Computed values

[r2SCAN] Ag3Ba4Te (Pm, no. 6): DOS at EF = 0.66 per eV per atom
[r2SCAN] Sn2Ga3RhLa3 (P-62m, no. 189): DOS at EF = 0.42 per eV per atom
[r2SCAN] Pd6Cu2Sb (C2/m): DOS at EF = 0.44 per eV per atom
[r²SCAN+U] SnCrO2 (R-3m, no. 166): DOS at EF = 0.096 per eV per atom
[r²SCAN+rVV10] InSr2BaO (P4/mmm, no. 123): DOS at EF = 0.54 per eV per atom
[r2SCAN] Mg2CuGe2 (C2/m): DOS at EF = 0.24 per eV per atom
[r2SCAN] Sc4C (P-3m1, no. 164): DOS at EF = 0.59 per eV per atom
[r2SCAN] NbTi2P2 (P4/mbm, no. 127): DOS at EF = 0.60 per eV per atom
[r2SCAN] Ga2Sc5Sb (I4/mcm, no. 140): DOS at EF = 0.83 per eV per atom
[r2SCAN] Pt3CoLa2Si4 (P-4m2, no. 115): DOS at EF = 0.42 per eV per atom
[r2SCAN] Y4AlSe3 (Pm-3m): DOS at EF = 0.30 per eV per atom
[r2SCAN] AlGa2Sc6 (Immm, no. 71): DOS at EF = 0.52 per eV per atom
[r2SCAN] Ag3CuLa2 (Fmmm, no. 69): DOS at EF = 0.66 per eV per atom
[r2SCAN] In2LaCa (I4/mmm, no. 139): DOS at EF = 0.38 per eV per atom
[r2SCAN] Co4Mn3Ge (I4/mmm, no. 139): DOS at EF = 0.63 per eV per atom
[r2SCAN] Hf2Se3 (C2/m): DOS at EF = 0.43 per eV per atom
[r²SCAN+rVV10] CrInTe2 (P-3m1, no. 164): DOS at EF = 0.32 per eV per atom
[r²SCAN+rVV10] LaCaSr2S4 (P2/m, no. 10): DOS at EF = 0.25 per eV per atom
[r2SCAN] Re2Yb3O10 (C2/m, no. 12): DOS at EF = 0.94 per eV per atom
[r2SCAN] rock-salt YS (Fm-3m): DOS at EF = 0.45 per eV per atom
[r2SCAN] RhPd2Cu (P4/mmm): DOS at EF = 0.58 per eV per atom
[r2SCAN] Ir3Co (C2/m, no. 12): DOS at EF = 0.80 per eV per atom
[r2SCAN] Pd2Mg3Ba (Cmcm, no. 63): DOS at EF = 0.57 per eV per atom
[r2SCAN] Pt2Pd6Fe (P4_2/mnm, no. 136): DOS at EF = 0.73 per eV per atom
[r2SCAN] Nb5HfC6 (C2/m, no. 12): DOS at EF = 0.33 per eV per atom
[r2SCAN] RhMg4Ge (C2/c, no. 15): DOS at EF = 0.41 per eV per atom
[r²SCAN+rVV10] MgSb (Pnma, no. 62): DOS at EF = 0.19 per eV per atom
[r2SCAN] CoMnY (Imma, no. 74): DOS at EF = 0.65 per eV per atom
[r2SCAN] Pd8La2Sb (Amm2, no. 38): DOS at EF = 0.38 per eV per atom
[r2SCAN] SnRhZr10Sb4 (I422, no. 97): DOS at EF = 0.72 per eV per atom
[r2SCAN] InLa2Ge2 (P4/mbm, no. 127): DOS at EF = 0.47 per eV per atom
[r2SCAN] InCu2Er (Fm-3m, no. 225): DOS at EF = 0.32 per eV per atom